defect chalcopyrite mercury gallium selenide (I-4, tetragonal) by r2SCAN+rVV10 -> total magnetic moment per atom 0.0 μ_B/atom
TlInO4H2 (Pm, monoclinic) by r2SCAN+rVV10 -> total magnetic moment per atom 0.0 μ_B/atom
WSc (Cmmm, orthorhombic) by r²SCAN -> total magnetic moment per atom 0.0 μ_B/atom
zinc indium telluride (I-42m, tetragonal) by r2SCAN+rVV10 -> total magnetic moment per atom 0.0 μ_B/atom
Mg3FeInN4 (P21/c) by r²SCAN -> total magnetic moment per atom 0.0 μ_B/atom
Ir2WO7 (P21) by r2SCAN+rVV10 (remark: the magnetic order is undecided) -> total magnetic moment per atom 0.0 μ_B/atom
NiBi2O5 (P-1, triclinic) by r2SCAN+U+rVV10 -> total magnetic moment per atom 0.0 μ_B/atom
WOI2 (Pm, monoclinic) by r2SCAN+rVV10 -> total magnetic moment per atom 0.0 μ_B/atom
Ga7Ge2 (I4/mmm, tetragonal) by r²SCAN -> total magnetic moment per atom 0.0 μ_B/atom
Ni2CoGe2 (P21/m, monoclinic) by r²SCAN -> total magnetic moment per atom 0.0 μ_B/atom
MgB2N2 (R-3m) by r²SCAN -> total magnetic moment per atom 0.0 μ_B/atom
HgTeS3 (Cc) by r²SCAN -> total magnetic moment per atom 0.0 μ_B/atom
SnAlMn4Ge (P4/nmm, tetragonal) by r²SCAN (remark: the magnetic order is undecided) -> total magnetic moment per atom 1.0 μ_B/atom
ScMg2Si2 (C2/m) by r²SCAN -> total magnetic moment per atom 0.0 μ_B/atom
RuSb (P63/mmc, hexagonal) by r2SCAN+rVV10 -> total magnetic moment per atom 0.0 μ_B/atom
LaGa3O6 (I41/acd) by r²SCAN -> total magnetic moment per atom 0.0 μ_B/atom
InCu5Se4 (P1, triclinic) by r2SCAN+rVV10 -> total magnetic moment per atom 0.0 μ_B/atom
Pb2S (C2/m, monoclinic) by r2SCAN+rVV10 -> total magnetic moment per atom 0.0 μ_B/atom
NiMgLa2O5 (P21/m, monoclinic) by r2SCAN+U -> total magnetic moment per atom 0.0 μ_B/atom
Zn2GeN2 (C2/m, monoclinic) by r²SCAN -> total magnetic moment per atom 0.0 μ_B/atom
iseite (Mo3Mn2O8) by r2SCAN+U -> total magnetic moment per atom 0.0 μ_B/atom
silver sulfide (Cmcm, orthorhombic) by r2SCAN+rVV10 -> total magnetic moment per atom 0.0 μ_B/atom
indium antimonide (P42/mnm, tetragonal) by r2SCAN+rVV10 -> total magnetic moment per atom 0.0 μ_B/atom
CuHfSnO5 (P21) by r2SCAN+rVV10 -> total magnetic moment per atom 0.0 μ_B/atom